Calculated properties

r2SCAN with HSE06 band edges predicts that Taᵢ in beta-MoSi₂ (remark: an unsure finite-size correction; a lower state may be missing; the guest may have taken a host atom's site; this method missed its lab check on levels) has an E_ZPL (hole capture, initial charge -1) of 0.30 eV.
LAK ΔSCF on r2SCAN geometries predicts that a Ti atom (bonded to 2 O at 1.93 to 2.21 Å and 4 N at 2.02 to 2.25 Å; bonded to the added O; in the electrode's outer plane) at O on N's site (in the electrode's outer plane) in a stack of TiN(001)/m-HfO₂(010)/TiN(001) stack with 3.7 extra O atoms per nm² (remark: atoms' shifts narrowly missed their lab check; one small model of the interface) has a ΔBE (Ti 2p, same atom, with defect minus without) of 0.01 eV.
LAK on r2SCAN geometries gives 7.6×10²⁰ cm⁻³ Ga-doped SiC (polytype 3C, F-43m, Si-site dopant fraction 1.56%) (periodic array of neutral dopants, at the undoped r2SCAN lattice, no spin-orbit coupling) (remark: the same calculation in HSE06 missed its lab check) a calculated ΔE_g on doping (host-like band edges) of -0.064 eV.
ωB97M-V//r2SCAN+rVV10 predicts that the reaction CoCp(CO)2 → Co(C5H5)(CO)* + CO (CoCp(CO)2 = dicarbonyl(cyclopentadienyl)cobalt) on amorphous SiO2 with 4.1 OH per nm² (1.45 nm² cell) (remark: r2SCAN+rVV10 missed its lab check on barriers; one patch of a glass that a learned potential made; the slab has a lower form) has a transition-state energy relative to the adsorbed state of 1.93 eV and a saddle-point energy relative to the isolated reactants of 0.93 eV.
DFT-HSE06 predicts that one N atom replacing one O atom in amorphous In-Ga-Zn oxide (In:Ga:Zn atomic ratio 3:1:2) (at an O site originally bonded to Ga at 1.80 Å, In at 2.07 Å, In at 2.24 Å) (remark: a learned potential made the glass; not checked against measurements, and a related check on crystals missed; one site in one model) has an O vacancy filling energy relative to ½N₂ (q = 0 empty, q = -1 filled, E_F at the CBM, negative if exothermic) of 0.96 eV and an O vacancy filling energy relative to ½N₂ (q = +2 empty, q = -1 filled, E_F at the CBM, negative if exothermic) of 1.30 eV.
PBE0-D3(BJ)//ωB97X-D3(BJ) gives gaseous PtI (name: platinum monoiodide) (remark: not checked against measurements; includes a large, rough spin-orbit shift) an ionization energy without geometry relaxation of 8.62 eV and an adiabatic electron affinity (EA_a) of 2.17 eV.
PBEsol + dilute-defect thermodynamics predicts that Al₂Ti in Cmmm (0.2 at.% excess Al, with the a axis shorter than b) (remark: the same calculation in r2SCAN missed its lab check on diffusion in compounds; a lower path may exist; may not be converged with the cell's size) has a Q_eff (Ti interstitial, ∥ c, 300 °C), formation plus migration of 6.26 eV.
r2SCAN ΔSCF on r2SCAN+rVV10 geometries gives a C atom (in C4H10Ga; bonded to 2 H, C and Ga; one of 2 alike) of reacted GaEt3 (split into C4H10Ga (on Al and Ni) and C2H5 (on Al and Ni)) on bare NiAl(110) (coverage 1.08 per nm²) (remark: not checked against measurements; other products may be lower) a core-level C 1s binding-energy shift (relative to C bonded to 2 H, C and Ga in gaseous GaEt3, after adding the adsorbate-free surface's work function) of -1.31 eV, an initial-state part of the C 1s shift (relative to C bonded to 2 H, C and Ga in gaseous GaEt3, after adding the adsorbate-free surface's work function) of 0.88 eV and a final-state (screening) part of the C 1s shift (relative to C bonded to 2 H, C and Ga in gaseous GaEt3, after adding the adsorbate-free surface's work function) of -2.19 eV.